Computed values

crystal; case; functional; remark; result
amorphous indium gallium zinc oxide with an atomic ratio of In:Ga:Zn = 2:1:2; "In atom (neighbours O at 2.14, 2.16, 2.16, 2.23 and 2.27 Å; H at 1.92 Å; nearest metal Zn at 3.08 Å; 1.92 Å from the defect) at an O vacancy holding one H (charge -1; as H on metal; the missing O was bonded to 2 In and 2 Zn; nearest metals Zn at 2.0 Å, In at 2.1 Å, In at 2.3 Å, Zn at 2.4 Å and Ga at 2.7 Å)"; HSE06 on r2SCAN geometries; "such values missed their lab check, which had only other elements; a learned potential made the glass; it may ionize in a larger cell; metals trap two of the electrons, and in HSE06 such forms are almost never as stable as charge +1"; "C_Q(¹¹⁵In) 192 MHz; quadrupole asymmetry parameter η 0.85"
amorphous indium gallium zinc oxide with an atomic ratio of In:Ga:Zn = 10:1:1; "In atom (bonded to 6 O; to 5 O without the defect; 3.80 Å from the defect) at an O vacancy holding one H (charge +1; as H on metal; the missing O was bonded to 4 In; nearest metals In at 2.1 Å, In at 2.2 Å, In at 2.3 Å, In at 2.6 Å and In at 3.5 Å)"; HSE06 on r2SCAN geometries; "such values missed their lab check, which had only other elements; a learned potential made the glass; the sign means little, as η is near 1"; C_Q(¹¹⁵In) -370 MHz
amorphous In-Zn mixed oxide with a molar In-to-Zn ratio of 1:3; "In atom (bonded to 5 O and 1 H; to 6 O without the defect; 1.96 Å from the defect) at an O vacancy holding two H (charge 0; as two H on metals; the missing O was bonded to 1 In and 3 Zn; nearest metals Zn at 2.1 Å, Zn at 2.1 Å, Zn at 2.3 Å, In at 2.3 Å and Zn at 3.2 Å)"; HSE06 on r2SCAN geometries; "such values missed their lab check, which had only other elements; a learned potential made the glass"; C_Q(¹¹⁵In) 145 MHz
amorphous In-Zn mixed oxide with a molar In-to-Zn ratio of 5:1; "In atom (bonded to 5 O; 3.64 Å from the defect) at interstitial H (charge +1; as a hydroxyl; nearest metals In at 2.6 Å, In at 2.7 Å, In at 2.9 Å, In at 3.0 Å and In at 3.2 Å)"; LAK on r2SCAN geometries; "such values missed their lab check, which had only other elements; a learned potential made the glass"; C_Q(¹¹⁵In) -188 MHz
amorphous In-Ga mixed oxide with a molar In-to-Ga ratio of 3:1; "In atom (bonded to 5 O and 1 H; to 6 O without the defect; 2.17 Å from the defect) at an O vacancy holding one H (charge +1; as H on metal; the missing O was bonded to 3 In; nearest metals In at 2.0 Å, In at 2.1 Å, In at 2.2 Å, In at 3.7 Å and In at 3.7 Å)"; HSE06 on r2SCAN geometries; "such values missed their lab check, which had only other elements; a learned potential made the glass"; C_Q(¹¹⁵In) -161 MHz
amorphous InGaZnO4 of low density (4.75 g/cm³); "In atom (bonded to 5 O; 2.55 Å from the defect) at interstitial H (charge +1; as a hydroxyl; nearest metals Zn at 2.5 Å, In at 2.6 Å, Ga at 2.6 Å, Zn at 2.6 Å and Zn at 2.8 Å)"; LAK on r2SCAN geometries; "such values missed their lab check, which had only other elements; a learned potential made the glass; includes a lasting rearrangement of the glass"; C_Q(¹¹⁵In) 175 MHz
amorphous indium gallium zinc oxide with an atomic ratio of In:Ga:Zn = 3:1:1; "In atom (bonded to 6 O; 3.87 Å from the defect) at interstitial H (charge -1; as a hydroxyl; nearest metals In at 2.6 Å, In at 2.6 Å, In at 3.2 Å, Ga at 3.3 Å and Zn at 3.7 Å)"; HSE06 on r2SCAN geometries; "such values missed their lab check, which had only other elements; a learned potential made the glass; metals trap two of the electrons, and in HSE06 such forms are almost never as stable as charge +1"; C_Q(¹¹⁵In) -210 MHz
amorphous indium gallium zinc oxide with an atomic ratio of In:Ga:Zn = 1:3:2; "In atom (bonded to 5 O; 3.40 Å from the defect) at an O vacancy holding two H (charge 0; as two H on metals; the missing O was bonded to 2 In, 1 Ga and 1 Zn; nearest metals In at 1.6 Å, Ga at 1.8 Å, Zn at 2.7 Å, In at 3.3 Å and Ga at 3.8 Å)"; HSE06 on r2SCAN geometries; "such values missed their lab check, which had only other elements; a learned potential made the glass; the structure isn't a minimum in HSE06; includes a lasting rearrangement of the glass"; C_Q(¹¹⁵In) -225 MHz
amorphous indium gallium zinc oxide with an atomic ratio of In:Ga:Zn = 1:1:4; "In atom (bonded to 6 O; 3.50 Å from the defect) at an O vacancy (charge +2; the missing O was bonded to 1 In, 1 Ga and 1 Zn; nearest metals In at 2.3 Å, Zn at 2.5 Å, Ga at 2.7 Å, In at 3.4 Å and In at 3.5 Å)"; LAK on r2SCAN geometries; "such values missed their lab check, which had only other elements; a learned potential made the glass"; C_Q(¹¹⁵In) 105 MHz
amorphous In2O3; "In atom (bonded to 6 O; to 5 O without the defect; 2.61 Å from the defect) at interstitial H (charge -1; as a hydroxyl; nearest metals In at 2.6 Å, In at 2.7 Å, In at 3.0 Å, In at 3.1 Å and In at 3.2 Å)"; HSE06 on r2SCAN geometries; "such values missed their lab check, which had only other elements; a learned potential made the glass; it may ionize in a larger cell; metals trap two of the electrons, and in HSE06 such forms are almost never as stable as charge +1; includes a lasting rearrangement of the glass"; C_Q(¹¹⁵In) 129 MHz
amorphous indium gallium zinc oxide with an atomic ratio of In:Ga:Zn = 1:2:1; "In atom (with a share of the trapped electrons; neighbours O at 2.15, 2.17 and 2.18 Å; H at 2.43 Å; nearest metal Ga at 2.68 Å; 1.63 Å from the defect) at an O vacancy holding one H (charge -1; as H on metal; the missing O was bonded to 1 In and 2 Ga; nearest metals In at 1.6 Å, Ga at 1.7 Å, Ga at 2.0 Å, Zn at 3.4 Å and In at 3.8 Å)"; LAK on r2SCAN geometries; "such values missed their lab check, which had only other elements; a learned potential made the glass; metals trap two of the electrons, and in HSE06 such forms are almost never as stable as charge +1"; "C_Q(¹¹⁵In) -393 MHz; quadrupole asymmetry parameter η 0.45"
amorphous In-Zn mixed oxide with a molar In-to-Zn ratio of 1:2; "In atom (bonded to 6 O; 3.71 Å from the defect) at an O vacancy holding two H (charge 0; as two H on metals; the missing O was bonded to 4 In; nearest metals In at 2.3 Å, In at 2.6 Å, In at 2.6 Å, In at 2.8 Å and Zn at 3.0 Å)"; r²SCAN; "such values missed their lab check, which had only other elements; a learned potential made the glass"; "C_Q(¹¹⁵In) 98 MHz; quadrupole asymmetry parameter η 0.34"
amorphous In-Zn mixed oxide with a molar In-to-Zn ratio of 1:1; "In atom (bonded to 5 O; to 4 O without the defect; 3.93 Å from the defect) at an O vacancy holding one H (charge -1; as H on metal; the missing O was bonded to 2 In and 1 Zn; nearest metals In at 1.9 Å, Zn at 2.1 Å, In at 2.2 Å, In at 3.2 Å and Zn at 3.6 Å)"; HSE06 on r2SCAN geometries; "such values missed their lab check, which had only other elements; a learned potential made the glass; the structure isn't a minimum in HSE06; it may ionize in a larger cell; metals trap two of the electrons, and in HSE06 such forms are almost never as stable as charge +1"; C_Q(¹¹⁵In) -323 MHz
amorphous In-Ga-Zn oxide (In:Ga:Zn = 4:1:1); "In atom (bonded to 6 O; 2.11 Å from the defect) at an O vacancy (charge +2; the missing O was bonded to 3 In and 1 Ga; nearest metals Ga at 1.6 Å, In at 2.1 Å, In at 2.5 Å, In at 2.8 Å and In at 3.3 Å)"; r²SCAN; "such values missed their lab check, which had only other elements; a learned potential made the glass"; "C_Q(¹¹⁵In) -115 MHz; quadrupole asymmetry parameter η 0.48"
amorphous indium gallium zinc oxide with an atomic ratio of In:Ga:Zn = 4:2:3; In atom (bonded to 5 O at 2.10 to 2.30 Å), defect-free, quenched sample 6; r²SCAN; "such values missed their lab check, which had only other elements; a learned potential made the glass"; "C_Q(¹¹⁵In) 217 MHz; quadrupole asymmetry parameter η 0.62"
amorphous indium gallium zinc oxide with an atomic ratio of In:Ga:Zn = 2:1:1; "In atom (bonded to 6 O; to 5 O without the defect; 3.77 Å from the defect) at interstitial H (charge -1; as H on metal; nearest metals In at 1.8 Å, In at 1.9 Å, Ga at 2.8 Å, In at 3.4 Å and Ga at 3.5 Å)"; r²SCAN; "such values missed their lab check, which had only other elements; a learned potential made the glass; usually not the lowest form at this charge"; "C_Q(¹¹⁵In) 253 MHz; quadrupole asymmetry parameter η 0.84"